DFT results

orthorhombic Ni3Ta (Fmmm) | PBEsol | elastic Debye temperature θD 425.2 K
trigonal AlYN2 (P3m1) | PBEsol | elastic Debye temperature θD 441.1 K
rhombohedral LaLiTe2 (R-3m) | PBEsol | elastic Debye temperature θD 187.6 K
orthorhombic Nb2Zr2CN3 (Cmmm) | PBEsol | elastic Debye temperature θD 683.2 K